1. (101)-oriented Sr₃Co₂O₄Cl₂ surface (I4/mmm), 11.4 Å thick film: DFT (PBEsol) surface energy γ 0.86 J/m^2
2. (010)-oriented SrCaAuZn surface (Amm2), 8.6 Å thick film: PBEsol+D3 (remark: doubtful: it includes the strain energy of another functional's geometry) surface energy γ 0.96 J/m^2
3. (001)-oriented CuIn₂Sb₂ surface (P2₁/c), 8.4 Å thick film: rev-vdW-DF2 (remark: doubtful: it includes the strain energy of another functional's geometry) surface energy γ 0.47 J/m^2
4. (110)-oriented Ca₂Ru₃O₈ surface (C2/m), 5.0 Å thick film: DFT (PBEsol) surface energy γ 1.05 J/m^2
5. (110)-oriented Zr₂TaFe surface (P4mm), 4.4 Å thick film: PET-OMat-S (machine-learned potential) surface energy γ 1.46 J/m^2
6. (101̄0)-oriented Ca₄Zn₃Sn surface (R3̄m), 4.5 Å thick film: DFT (PBEsol) surface energy γ 0.81 J/m^2
7. MgCoZn12 (C2/m), (100) surface, 10.4 Å film: DFT (PBEsol) surface energy γ 1.26 J/m^2
8. (112̄0)-oriented Ni₂CuAl₄ surface (R3̄m), 8.1 Å thick film: MACE-MPA-0 (machine-learned potential) surface energy γ 1.43 J/m^2
9. (100)-oriented Sr₄BiTe₂Br surface (I4/mmm), 16.4 Å thick film: AM05 (remark: doubtful: it includes the strain energy of another functional's geometry) surface energy γ 0.34 J/m^2
10. (110)-oriented V₃Al surface (P4/mmm), 8.6 Å thick film: HSE06 hybrid DFT (remark: doubtful: it includes the strain energy of another functional's geometry) surface energy γ 2.60 J/m^2
11. strontium tungstate (SrWO₄) (Cmc2₁), (010) slab, 14.5 Å thick film: optB88-vdW (remark: doubtful: it includes the strain energy of another functional's geometry) surface energy γ 0.59 J/m^2
12. (010)-oriented Y₆Zn₅Al surface (Cmmm), 15.0 Å thick film: HSE06 hybrid DFT (remark: doubtful: it includes the strain energy of another functional's geometry) surface energy γ 1.14 J/m^2
13. (001)-oriented BaPdGa surface (P2₁3), 10.2 Å thick film: r2SCAN meta-GGA surface energy γ 0.74 J/m^2
14. (010)-oriented VNiGe surface (Pnma), 3.6 Å thick film: HSE06 hybrid DFT (remark: doubtful: it includes the strain energy of another functional's geometry) surface energy γ 1.97 J/m^2
15. (112̄0)-oriented RaCd₂P₂ surface (P3̄m1), 4.4 Å thick film: r2SCAN+SOC (remark: doubtful: it includes the strain energy of another functional's geometry) surface energy γ 0.59 J/m^2
16. (112̄0)-oriented YNiAl₄Ge₂ surface (R3̄m), 10.2 Å thick film: DFT-LDA (remark: doubtful: it includes the strain energy of another functional's geometry) surface energy γ 1.49 J/m^2